Crystal; Space group; Case; Theory; Result; measured
Ge2ZnS2Te; P3m1; -; PET-OMAD-S (machine-learned potential); enthalpy of formation -0.27 eV/atom; -
ZrSc3; Cmmm; -; PBEsol; mean atomic volume 22.9 Å^3/atom; -
Al4In3Sb7; R3m; -; PBEsol; electron effective mass m* 0.04 mₑ; -
chalcopyrite ZnSnP2; I-42d; -; B1WC; calculated band-gap energy 1.67 eV; band gap 1.62 eV
NiIrNbMg; F-43m; -; rMS-RPBEl; "average DOS within approximately ±0.2 eV of the Fermi level 0.774 states/eV per atom; average Fermi velocity 3.348 10⁵ m/s"; -
Co2MoTa3; Fmm2; -; PBEsol; resistivity ρ at 300 K 53.4 μΩ-cm; -
CuCl3; C2/m; -; HSE06+D3(BJ); calculated band-gap energy 1.60 eV; -
alpha-elemental boron; -; +2.4% biaxial strain parallel to (0001), zero out-of-plane strain; LDA; "energy relative to the unstrained structure 14.00 meV per atom; mean in-plane stress σ∥ (positive = tensile) 12.71 GPa"; -